Calculated properties

| crystal | case | theory | remark | result |
|---|---|---|---|---|
| H_i in amorphous InGaZnO₄ with a low mass density of 5.24 g/cm³ | model 5 (168 atoms/cell) | HSE06 + transition-state theory with r2SCAN prefactors | a learned potential made the glass; the activation energy is too high, to judge by measurements | activation energy Ea for diffusion of the defect with charge +1 between 100 and 400 °C 1.01 eV; log₁₀(D₀ / cm² s⁻¹) for charge state +1, 100–400 °C -2.1 |
| amorphous SiO2 with 4.1 OH per nm² | etch step (*O)3SiF + HF(g) → (*O)2SiF2 + *OH (HF breaking the Si-O back bond), at a site where one Si atom starts bonded to F at 1.58, O at 1.60, O at 1.61, O at 1.63 Å, 1.45 nm² cell | transition-state theory on RPBE//r2SCAN+rVV10 | r2SCAN+rVV10 missed its lab check on barriers; one patch of a glass that a learned potential made; one site of one small amorphous model; the reference surface relaxed to a lower form; the surface is metastable, as it has a lower form | log10 r (r in s⁻¹ per free site) from the gas phase at 1 Torr, 25 °C -16.7; log10 r (r in s⁻¹ per free site) from the gas phase at 1 Torr, 250 °C -8.5; log10 r (r in s⁻¹ per free site) from the gas phase at 1 Torr, 600 °C -4.1 |